[r2SCAN on r2SCAN+rVV10 geometries] bare β-Ga2O3 (010) surface, intact adsorbed MoO2Cl2, 0.73 nm⁻² coverage (remark: the surface is metastable, as it has a lower form; at best metastable, as a reacted form is lower): change in the vacuum energy level from the adsorbate-free to the adsorbate-covered surface = 0.41 eV
[r2SCAN on r2SCAN+rVV10 geometries] bare wurtzite ZnO(10-10) surface, reacted acetic acid (split into C2H3O2 (on Zn) and H (on O)), 0.75 nm⁻² coverage (remark: other products may be lower): change in the vacuum energy level from the adsorbate-free to the adsorbate-covered surface = -0.35 eV
[r2SCAN on r2SCAN+rVV10 geometries] amorphous HfO2 bearing 6.7 OH groups per square nanometer, reacted SiI4 (split into I3Si (on O) and I (on Hf)), 0.84 nm⁻² coverage (remark: one small patch, and a learned potential made the glass; other products may be lower): change in the vacuum energy level from the adsorbate-free to the adsorbate-covered surface = 0.50 eV
[r2SCAN on r2SCAN+rVV10 geometries] bare GaN(10-10) surface, intact adsorbed TiCl4, 1.01 nm⁻² coverage (remark: partly dissociated, with a bond stretched by over 18%): change in the vacuum energy level from the adsorbate-free to the adsorbate-covered surface = 0.53 eV
[r2SCAN on r2SCAN+rVV10 geometries] bare, unpassivated (-111) surface of the monoclinic polymorph of ZrO2, intact adsorbed NF3, 0.75 nm⁻² coverage (remark: at best metastable, as a reacted form is lower): change in the vacuum energy level from the adsorbate-free to the adsorbate-covered surface = -0.16 eV
[r2SCAN on r2SCAN+rVV10 geometries] bare MgO(100) surface, reacted B2H6 (rearranged), 0.71 nm⁻² coverage (remark: other products may be lower): change in the vacuum energy level from the adsorbate-free to the adsorbate-covered surface = 0.69 eV
[r2SCAN on r2SCAN+rVV10 geometries] pristine α-Al2O3(0001), intact adsorbed BMe3, 0.73 nm⁻² coverage: change in the vacuum energy level from the adsorbate-free to the adsorbate-covered surface = -0.18 eV
[r2SCAN on r2SCAN+rVV10 geometries] clean anatase TiO2(101), intact adsorbed AsH3, 0.86 nm⁻² coverage: change in the vacuum energy level from the adsorbate-free to the adsorbate-covered surface = -0.51 eV